First-principles data

Compound, Symmetry, Functional, Result
tetragonal Al₄As₃InN₂, I4̄m2, PET-OMAD-S (machine-learned potential), single-crystal elastic constant C44 47.76 GPa; ν_VRH 0.316; Vickers hardness (empirical model) 6.045 GPa; longitudinal sound speed in the polycrystalline material 5.776 km/s; transverse wave speed cT in a polycrystalline solid 2.996 km/s; θD from elastic constants 383.1 K
tetragonal HfSnZr, P4/nmm, PET-MAD-S 1.6 (machine-learned potential), single-crystal elastic constant C44 56.84 GPa; ν_VRH 0.300
hexagonal AsN₂Ti₃, P6₃/mmc, MACE-MPA-0 (machine-learned potential), single-crystal elastic constant C44 149.5 GPa; ν_VRH 0.264; longitudinal sound speed in the polycrystalline material 7.773 km/s; transverse wave speed cT in a polycrystalline solid 4.403 km/s; θD from elastic constants 641.2 K
WRu2Ni, P4/mmm, MACE-MPA-0 (machine-learned potential), single-crystal elastic constant C44 172.2 GPa; ν_VRH 0.301; longitudinal sound speed in the polycrystalline material 6.117 km/s; transverse wave speed cT in a polycrystalline solid 3.261 km/s; θD from elastic constants 455.2 K